Calculated properties

| compound | symmetry | system | functional | result | experiment |
|---|---|---|---|---|---|
| MgAgZn2Se4 | Ama2 | - | DFT-HSE06 | calculated band gap 0.00 eV | - |
| rock-salt thallium chloride | Fm-3m | +1% biaxial strain in the (110) plane | GAM | ε(0) 21.3 | unstrained TlCl (phase not stated): static permittivity 31.9 (at 1 MHz) |